PBEsol gives In3Al3NP5 (space group P3m1) (+1.5% uniaxial strain along [1-100]) a V/N of 21.3 Å^3/atom.
PBE0 gives Ag3ZrF7 (space group Cm) a calculated energy gap of 4.26 eV.